crystal	space group	functional	mixing energy relative to ZnTe and HgTe in the P63mc structure [meV/atom]
ZnHg$_2$Te$_3$	Cmc2$_1$	DFT (PBEsol)	3.329